With DFT (r2SCAN), we obtain for Eu2Sc2Ge2O (space group I4/mmm) a plasma frequency of 1.17 eV, a rms Fermi velocity of 2.67 ×10⁵ m/s, a resistivity times mean free path of 105 ×10⁻¹⁶ Ω m², a lowest plasma frequency of 0.95 eV, a highest plasma frequency of 1.26 eV and a resistivity times mean free path along best axis of 93.8 ×10⁻¹⁶ Ω m².
With DFT (r2SCAN), we obtain for GeO2 (space group C2) an energy above hull of 130 meV/atom, a cohesive energy of 4.87 eV/atom and a density of 3.42 g/cm³. Measurements on GeO2 (phase not stated) find a cohesive energy of 5.01 eV per atom (heats of formation) and a density of 4.25 g/cm³.
With DFT (r2SCAN), we obtain for Mg2Rh4In2B (space group I4/mmm) an electrons per atom (filled shells, B 2p) of 2.4 and a band centre from the Fermi level (filled shells, B 2p) of -4.67 eV.
Calculations on Rb4Pu3SnTe8 (space group R-3m) with r2SCAN+rVV10 yield a states at Fermi level with spin-orbit coupling of 0.65 per eV per atom.
With DFT (r2SCAN), we obtain for SrZn2Al5 (space group Immm) a quadrupole coupling size (Zn) of 3.93 MHz and a highest NQR line (Zn) of 1.11 MHz.
Calculations on Mg2Pd5Pt5 (space group C2/m) with DFT (r2SCAN) yield a states at the Fermi level of 0.97 per eV per atom.
Calculations on As2K2O7Pb (space group R32) with DFT (r2SCAN) yield a hole mass (in the ab plane) of 6.4 m_e and a hole mass (along c) of 0.89 m_e.
Calculations on Br4K (space group P-1) with r2SCAN+rVV10 yield an electron density of states mass of 2.1 m_e, an effective density of conduction states at 300 K of 7.4e+19 per cm³, a distance to the next conduction band of 0.18 eV, a hole mass of 1.8 m_e, a hole density of states mass of 4.1 m_e and an effective density of valence states at 300 K of 2.1e+20 per cm³.
With DFT (r2SCAN), we obtain for Ac2C2N4O (space group C2/c) an energy above hull of 0.0 meV/atom, a cohesive energy of 6.40 eV/atom, a density of 6.65 g/cm³ and a formation energy with spin-orbit coupling of -1.473 eV/atom.
With DFT (r2SCAN), we obtain for GeNaO3Rb (space group Pna2_1) an electrons per atom (filled shells, Rb 4p) of 6.0, a band centre from the valence band top (filled shells, Rb 4p) of -9.12 eV, an electrons per atom (filled shells, Ge 4s) of 0.6, a band centre from the valence band top (filled shells, Ge 4s) of -6.57 eV, an electrons per atom (filled shells, Ge 4p) of 1.0 and a band centre from the valence band top (filled shells, Ge 4p) of -3.45 eV.
With hybrid DFT (HSE06), we obtain for C5H8N12O5 (space group P-1) a calculated band gap of 3.91 eV.
With DFT (r2SCAN), we obtain for CoFeMnSb (space group F-43m) a colour CIELAB (L*) of 76, a colour CIELAB (a*) of -4, a colour CIELAB (b*) of -5 and a colour CIELAB (C*) of 6.
Calculations on HoH2Br (space group R-3m) with r2SCAN+rVV10 (remark: 4f levels left out) yield a calculated least direct gap of 2.31 eV.
With r2SCAN shifted to the HSE06 gap, we obtain for O6PdPtSr (space group P312) a refractive index at 589 nm (across c) of 0.28 and a refractive index at 589 nm (along c) of 1.81.
Calculations on Bi2O6SrTe (space group R3) with DFT (r2SCAN) yield a shear modulus of 16.7 GPa, a Young's modulus of 42.5 GPa, a Poisson ratio of 0.27, a density of 6.92 g/cm³, a hydrostatic bulk modulus of 19.5 GPa and a universal anisotropy index of 4.8.
Calculations on Cu3Mg (space group Pm-3m) with DFT (r2SCAN) yield a permittivity at 633 nm (ε1) of -12 and a permittivity at 633 nm (ε2) of 3.2.
With DFT (r2SCAN), we obtain for B3Rh7 (space group P6_3mc) a nearest neighbours (Rh–B) of 2.08 Å.
With DFT (r2SCAN), we obtain for Li2Pd5U (space group I4/mmm) a sizes of spin moments (with spin-orbit coupling, U) of 1.72 μB.
Calculations on Ag9MgZn2 (space group P4/mmm) with DFT (r2SCAN) yield a colour CIELAB (L*) of 93, a colour CIELAB (a*) of 1, a colour CIELAB (b*) of 13 and a colour CIELAB (C*) of 13.
Calculations on Y2RhAl (space group P21/m) with DFT (r2SCAN) yield a colour CIELAB (L*) of 79, a colour CIELAB (a*) of 2, a colour CIELAB (b*) of 8 and a colour CIELAB (C*) of 9.
With DFT (r2SCAN), we obtain for MoO8PaY2 (space group Cmmm) a nearest neighbours (Mo–O) of 1.88 Å, a nearest neighbours (Pa–O) of 2.11 Å and a nearest neighbours (Y–O) of 2.22 Å.
Calculations on CsIrK2O2 (space group Pnnm) with r2SCAN+rVV10 yield a nearest neighbours (Ir–O) of 1.88 Å, a nearest neighbours (K–O) of 2.55 Å and a nearest neighbours (Cs–O) of 3.24 Å.
Calculations on AsO5PbTl (space group C2/c) with DFT (r2SCAN) yield a volume of 14.9 Å³ per atom.
Calculations on Ba2ClCo2F7 (space group P2_1/m) with r2SCAN+U yield an energy above hull of 0.0 meV/atom and a density of 4.89 g/cm³.